First-principles data

At the r2SCAN+rVV10 level, the reaction Hf-O + HCl → Hf-Cl + H-O of one molecule with one Hf-O bond in amorphous Hf2Si2O5N2 (at one 2.24 Å bond picked for a low transition state, with the attacked Hf bonded to 3 O and 2 N, and the leaving O to 1 Si and 2 Hf at angles of 110° and 112° to the bond, in the product) (remark: a learned potential made the glass; other bonds change too; the molecule falls apart with no barrier; the attacked bond doesn't fully break) shows a Hf···O separation of the attacked centre and the leaving atom of 2.34 angstrom, a Hf(attacked)–Cl(molecule) distance of 2.59 angstrom, an internuclear distance r from the transferred H to the Cl of the attacking molecule of 2.38 angstrom and a distance between the leaving O and the transferred H of 0.98 angstrom.